Calculated properties

Crystal & Symmetry & System & Functional & Remark & m$_{h}$* (harmonic average over directions) [m_0] \\
\hline
Rb2NaAgTi2O6 & C2 & +4.5% shear strain between [001] and [010] & DFT (PBEsol) & doubtful & 3.872 \\
cubic double perovskite BYNO & - & -1% biaxial strain parallel to (111) & DFT (LDA) & doubtful: the result may have an error that comes from the set-up or the analysis & 1.398 \\